Calculated properties

| crystal | space group | functional | net magnetization [μ_B/atom] |
|---|---|---|---|
| beta-manganese pyrovanadate | C2/m | r2SCAN+U | 0.9 |
| PbGdF$_{5}$ | C2/c | DFT-r2SCAN | 1.0 |
| scheelite-type gadolinium vanadate | - | DFT-r2SCAN | 0.0 |
| ScTi$_{3}$In$_{3}$ | P6$_{3}$/m | DFT-r2SCAN | 0.1 |